Computed values

In the lab, HfO2 (P21/c) shows a band gap of 5.8 eV (monoclinic).
Task: estimate the LDA result for monoclinic HfO2 (P21/c).
Answer: calculated bandgap 3.83 eV

Task: estimate the PBE result for orthorhombic Hf3 N7 Zr4 (Immm).
Answer: DOS near EF (about ±0.4 eV) 0.317 states/eV per atom

Q: What does PBEsol give for A15 Nb3Pt (Pm-3n) (external pressure of 2 GPa)?
A: The lowest zone-center optical phonon frequency (negative if imaginary) is 70.05 1/cm.

Task: estimate the PBE result for GaBiO4 (P3121).
Answer: density ρ 5.601 g/cm³, average nearest-neighbor distance 1.892 Å, unit-cell parameter a 5.298 Å, unit-cell parameter c 12.54 Å and avg. NN distance at the Bi site (4 neighbors) 2.032 Å

Task: estimate the LDA result for trigonal Ge1 O3 Zn2 (P3m1).
Answer: formation energy per atom -1.51 eV atom⁻¹

Task: estimate the PET-OMAD-S (machine-learned potential) result for triclinic La1 N2 Y1 (P-1).
Answer: ΔE vs. C2/m order 14.70 meV per atom

Q: What does r²SCAN give for orthorhombic Hf2 K1 La1 O6 (Amm2)?
A: The atomic volume is 13.9 Å3/atom.

Task: estimate the PBE+D3(BJ) result for monoclinic Ag1 H4 O4 Y1 (P2/m) (lattice parameters set to AgH4BiO4 values).
Answer: average nearest-neighbor distance 1.258 Å and avg. NN distance at the Y site (6 neighbors) 2.297 Å

Measurements on C2 Hf3 Sn1 (P63/mmc) find a density of 12.3 g/cm³ (theoretical density from lattice parameters).
Q: What does r²SCAN give for trigonal C2 Hf3 Sn1 (P-3m1)?
A: The density ρ is 10.27 g/cm³, the average nearest-neighbor distance is 2.065 Å, the unit-cell parameter a is 6.459 Å, the unit-cell parameter c is 6.067 Å and the avg. NN distance at the Hf site (2 neighbors) is 2.167 Å.

Q: What does LDA give for orthorhombic Hf1 O8 Ti2 W1 (Pmm2) (under biaxial strain of +1.5% in the (001) plane)?
A: The DOS near EF (about ±0.4 eV) is 0.146 states/eV per atom.

Q: What does PBEsol give for rhombohedral Sb2 Se2 Sn1 Te2 (R-3m) (under biaxial strain of -1.6% in the (0001) plane)?
A: The DOS near EF (about ±0.2 eV) is 0.240 states/eV per atom, the strain-induced change in total energy is 2.210 meV per atom and the average in-plane normal stress (+ tensile, − compressive) is -0.752 GPa.

Q: What does PBEsol give for Cs3Bi2 (C2/c) (+1% uniaxial strain along [100], other dimensions held)?
A: The DOS near EF (about ±0.2 eV) is 1.171 states/eV per atom, the strain-induced change in total energy is 0.142 meV per atom and the uniaxial tensile stress (negative in compression) is 0.148 GPa.